Computed values

- bare (100) face of TiN, Mo(CO)6 adsorbed on a full inhibitor layer of 1-octanethiol (bound by OctSH → C8H17S* + ½ H2; 5.6 per nm²), 1.78 nm² slab cell, gas phase at 10 Pa: transition-state theory on r2SCAN+rVV10 (remark: not checked against measurements; with estimated vibrations) lg θ_eq for molecular adsorption at 250 °C, with no reactions considered -10.3
- amorphous HfO2 with 6.7×10¹⁴ OH/cm², reaction C3H4F3S* + H* → CF3C2H4SH at a full inhibitor layer of CF3C2H4SH (bound by CF3C2H4SH + OH* → C3H4SF3* + H2O; 3.3 per nm²), slab cell with a surface area of 1.19 nm²: transition-state theory on HSE06-D3(BJ)//r2SCAN+rVV10 (remark: r2SCAN+rVV10 missed its lab check on layers' densities and losses; no saddle was found; one patch of a glass that a learned potential made; the loss may only thin the layer) log10 of the site-normalised net rate (s⁻¹) at 150 °C, parallel reactions not considered -10.7, log10 of the site-normalised net rate (s⁻¹) at 250 °C, parallel reactions not considered -5.1, log10 of the site-normalised net rate (s⁻¹) at 350 °C, parallel reactions not considered -1.3, log10 of the site-normalised net rate (s⁻¹) at 450 °C, parallel reactions not considered 1.4
- methylated amorphous SiO2 (a model of SiOCH), with 2.8 Si-CH3 and 1.4 OH per nm², reaction O-H* + Ru(EtCp)(dmpd) → O-Ru(dmpd)* + EtCpH (Ru(EtCp)(dmpd) = (2,4-dimethylpentadienyl)(ethylcyclopentadienyl)ruthenium), 1.45 nm² cell, gas at 10 Pa: transition-state theory on optB88-vdW//r2SCAN+rVV10 (remark: r2SCAN+rVV10 missed its lab check on sticking probabilities; one patch of a glass that a learned potential made; the slab may have a lower form) log10 of the first-order rate constant for reaction of the adsorbed species, in s⁻¹, at 250 °C -2.7
- bare W(110), reaction Hf(MeCp)2Me2 → Hf(MeCp)Me2* + MeCp* (Hf(MeCp)2Me2 = dimethylbis(methylcyclopentadienyl)hafnium) at a full inhibitor layer of acetic acid (bound by AcOH → C2H3O2* + ½ H2; 7.4 per nm²), less one molecule per cell,, 1.48 nm² cell: optB88-vdW//r2SCAN+rVV10 (remark: not checked against measurements; a surface atom is drawn up, over an unknown barrier; from a constrained structure, not a true saddle; its electronic state is in doubt; the inhibitors move aside, over an unknown barrier) activation barrier relative to the adsorbed state 6.58 eV